First-principles data

Within DFT-r2SCAN, TaNbVC2 [R3m] is found to have a length of lattice vector a of 3.091 Å and a c-axis length of 21.66 Å. ScAuSnS2Se [Cmcm] was studied in HISS, where its calculated width of the largest electronic gap close to EF equals 1.125 eV and its calculated HOMO-LUMO energy gap ΔEHL equals 1.125 eV. A (11-20) slab of AlSiCN [P3m1] (7.7 Å thick layer) was studied in DFT-PBEsol, where its specific surface energy equals 2.6 J/m^2. A neutral Co-on-Pd antisite in Co3Pd [P4/mmm] (supercell of 32 atoms) was studied in PBEsol+DMFT, where its maximum long-time d-shell magnetic moment in the paramagnetic phase equals 1.467 Bohr magnetons and its largest instantaneous d-shell moment m_inst equals 1.839 Bohr magnetons. Substitutional Nb on the vanadium site in ZrV2B2 [I4/mmm] (1 out of 10) was studied in PET-MAD-S 1.6 (machine-learned potential), where its substitution energy E_sub equals 0.6 eV. Within DFT-r2SCAN, Sc2Hf2PdPt11 [I4/mmm] is found to have a ρ of 17.61 g/cc, a mean distance to the closest neighbouring atom of 2.811 Å, a length of lattice vector a of 5.649 Å, a c-axis length of 15.95 Å, a mean Pt–neighbor distance (12 nearest neighbors) of 2.822 Å and a mean Pd–neighbor distance (12 nearest neighbors) of 2.829 Å. Hf4Zr3C7 [R3m] was studied in WC, where its DOS near EF (about ±0.4 eV) equals 0.156 states/eV per atom. Within DFT-HSE06, Ti2HfNb2C5 [R3m] is found to have a DOS near EF (about ±0.4 eV) of 0.199 states/eV per atom. Within HISS, a (001) slab of MgTi4O8 [F-43m] (4.2 Å thick layer) (remark: doubtful) is found to have a conduction band minimum below the vacuum level of 2.7 eV. Within DFT-r2SCAN, a neutral Co vacancy in Ti5Mn4Co [P4/mmm] (supercell of 40 atoms) (remark: doubtful) is found to have an average outward movement of the atoms coordinating the defect site of -0.053 Å and a largest displacement magnitude among host-lattice atoms of 0.053 Å. Within DFT-r2SCAN, Ir5ZnAl4 [P4/mmm] is found to have a heat of formation of -0.9 eV/atom. A (110)-oriented slab of LaAu2 (~8 Å thick, outermost Au replaced by Pt) was studied in DFT-HSE06, where its DOS near EF (about ±0.2 eV) equals 0.444 states/eV per atom.